Simulation summary

formula; space group; functional; remark; result
W₂Mo₂Te₃S₃Se₂; Pm; LDA; -; m_h* (harmonic average over directions) 1.123 m_e
GeC2O4; C2/c; LDA; -; "m_h* (harmonic average over directions) 1.617 m_e; isotropic shear modulus μ (Hill approximation) 9.78 GPa; modulus of elasticity (Hill average) 24.63 GPa; polycrystalline Poisson's ratio ν (Hill average) 0.259"
YCd₂AsO₆; R3; PBEsol; -; "m_h* (harmonic average over directions) 2.679 m_e; isotropic shear modulus μ (Hill approximation) 71.38 GPa; modulus of elasticity (Hill average) 186.1 GPa; C11 298.9 GPa; C12 135.6 GPa"
MgZnRb₂F₆; Fm3̄m; HSE06; doubtful; m_h* (harmonic average over directions) 6.537 m_e
Be₂CuScTe₄; I4̄2m; r2SCAN; -; m_h* (harmonic average over directions) 0.740 m_e
Ba₂SrPbPt₂O₆; Cm; HSE06; -; "m_h* (harmonic average over directions) 1.485 m_e; BaSrPtO₃–BaPbPtO₃ mixing energy (C2/m endmembers as reference) 1.647 meV per atom"
Na₃BiSb₂Te₆; C2/m; TASK; doubtful; m_h* (harmonic average over directions) 0.585 m_e
BaPbSO₆; P312; HISS+SOC; doubtful; m_h* (harmonic average over directions) 5.420 m_e
Y3InCu4O8; R-3m; PBEsol; doubtful; m_h* (harmonic average over directions) 3.149 m_e
SiSbH; R3m; HSE06+D3(BJ); doubtful; m_h* (harmonic average over directions) 0.229 m_e
RbKBr₂F₂; Cmcm; PBEsol; doubtful; m_h* (harmonic average over directions) 1.893 m_e
AgInSiS₄; I4̄; PBEsol; -; "m_h* (harmonic average over directions) 1.145 m_e; isotropic shear modulus μ (Hill approximation) 20.87 GPa; modulus of elasticity (Hill average) 52.58 GPa; C11 55.13 GPa; C12 27.52 GPa"
Sr₃S₂Se; P3̄m1; r2SCAN; -; "m_h* (harmonic average over directions) 0.585 m_e; isotropic shear modulus μ (Hill approximation) 33.25 GPa; modulus of elasticity (Hill average) 81.55 GPa; C11 91.46 GPa; C12 25.13 GPa"
YPb₂NbO₆; C2/m; r2SCAN; -; m_h* (harmonic average over directions) 0.803 m_e
CaCd₂Zn₂Te₅; Imm2; LDA; -; m_h* (harmonic average over directions) 0.581 m_e
BiSbTe₂Cl₂; Pm; optB88-vdW; -; "m_h* (harmonic average over directions) 0.652 m_e; isotropic shear modulus μ (Hill approximation) 14.17 GPa; modulus of elasticity (Hill average) 35.89 GPa; polycrystalline Poisson's ratio ν (Hill average) 0.267"
Cu2CdSiS2Te2; C2; AM05+U; -; m_h* (harmonic average over directions) 0.248 m_e
Mg7S2Se3Te2; R3m; PBEsol; -; m_h* (harmonic average over directions) 0.485 m_e
CaMgBiCl; R3̄m; vdW-DF3-opt1; -; m_h* (harmonic average over directions) 0.303 m_e
CsRbAg₂BrCl₃; Cm; PBEsol; -; "m_h* (harmonic average over directions) 1.620 m_e; isotropic shear modulus μ (Hill approximation) 5.96 GPa; modulus of elasticity (Hill average) 16.13 GPa; polycrystalline Poisson's ratio ν (Hill average) 0.353; longitudinal sound speed in the polycrystalline material 2.512 km/s"
ordered Cs₁.₂₅Rb₀.₇₅Te; Pm; r2SCAN+D3(BJ); -; m_h* (harmonic average over directions) 1.442 m_e
BaSr₂ZnSi₂O₈; P3̄m1; r2SCAN; doubtful; m_h* (harmonic average over directions) 3.528 m_e
ordered SiS₀.₅Te₁.₅; Cm; LDA; doubtful: the gap is so narrow that the bands may be inverted; m_h* (harmonic average over directions) 0.900 m_e
Sn3SeS5; P3m1; SG4; -; m_h* (harmonic average over directions) 0.513 m_e
Ga₂Al₂P₃Sb; Cm; LDA; -; m_h* (harmonic average over directions) 0.217 m_e
AgTlSnClF5; P1; optB88-vdW; doubtful; m_h* (harmonic average over directions) 7.034 m_e
AuGaS₂; R3̄m; SG4; -; "m_h* (harmonic average over directions) 0.530 m_e; isotropic shear modulus μ (Hill approximation) 22.80 GPa; modulus of elasticity (Hill average) 62.52 GPa; C11 100.1 GPa; C12 39.21 GPa"
ordered Ba₀.₅Sr₀.₅As; P6̄m2; OFR2; doubtful: the gap is so narrow that the bands may be inverted; m_h* (harmonic average over directions) 0.722 m_e
GaAlPSb; R3m; LDA; -; "m_h* (harmonic average over directions) 0.150 m_e; isotropic shear modulus μ (Hill approximation) 40.51 GPa; modulus of elasticity (Hill average) 101.8 GPa; C11 130.7 GPa; C12 42.39 GPa"
Hf₂SnPtS₈; P3m1; optB88-vdW; -; m_h* (harmonic average over directions) 1.756 m_e
GeSSe; I2₁2₁2₁; WC; -; m_h* (harmonic average over directions) 1.207 m_e
SrAg2Te2; P-3m1; r2SCAN; -; m_h* (harmonic average over directions) 0.261 m_e